Computed values

Crystal & Symmetry & System & Method & Remark & Result \\
\hline
SnHg$_5$Se$_5$Te & P3m1, trigonal & - & WC & - & density of states within about 0.4 eV of the Fermi level 0.337 states/eV per atom \\
Mg-Zr-Al compound MgZr$_2$Al & I4/mmm, tetragonal & - & TM & - & volume 20 Å³ per atom \\
BaMgCu$_2$P$_2$ (barium magnesium copper phosphide) & P$\bar{3}$m1, trigonal & ε$_{biax}$ = +1% in the (11$\bar{2}$0) plane & BEEF-vdW & - & density of states within about 0.2 eV of the Fermi level 0.083 states/eV per atom; energy relative to the unstrained cell 1.553 meV/atom; mean in-plane stress, positive in tension 1.297 GPa \\
CdSiGeO$_5$ & C2/c, monoclinic & - & r²SCAN & - & mean distance from Cd to its 7 nearest neighbours 2.371 Å \\
Mg-Sc-Co compound Mg$_2$Sc$_2$Co & I4/mmm, tetragonal & - & r²SCAN & - & volume 20 Å³ per atom \\
YZrNb$_2$Ge$_2$ (yttrium zirconium niobium germanide) & P4mm, tetragonal & - & GGA-PBEsol & - & Drude plasma energy (mean over directions) 3.630 eV; Drude plasma energy (in the basal plane) 3.831 eV; Drude plasma energy (along c) 3.190 eV; resistivity times mean free path, ρλ (mean over directions) 15.10 10⁻¹⁶ Ω m²; resistivity times mean free path, ρλ (in the basal plane) 13.56 10⁻¹⁶ Ω m²; resistivity times mean free path, ρλ (along c) 19.50 10⁻¹⁶ Ω m² \\
ZnSb2 & I4122 & on the lattice of CdSb2 & PET-OMat-S (machine-learned potential) & without LO-TO splitting & highest zone-center phonon 154 cm⁻¹ \\
MgSe (magnesium selenide) & P2$_1$/m, monoclinic & at 1.5 GPa & PET-MAD-S 1.6 (machine-learned potential) & - & lowest optical phonon at the zone centre (negative if imaginary) 51.24 cm⁻¹ \\
Ta$_2$Nb$_4$CN$_2$ & C2, monoclinic & - & HSE & - & calculated band gap 0.0 eV \\
TiSiC$_2$ & Cm, monoclinic & - & GGA-PBEsol & - & lowest optical phonon at the zone centre (negative if imaginary) 142.6 cm⁻¹ \\
Ru$_2$Al$_2$Ge (ruthenium aluminum germanide) & P$\bar{3}$m1, trigonal & at the lattice parameters of Co$_2$Al$_2$Ge & r²SCAN & - & density of states within about 0.2 eV of the Fermi level 0.423 states/eV per atom \\
BaRhO$_6$I & P312, trigonal & - & r²SCAN & doubtful & electron effective mass 1.25 electron masses \\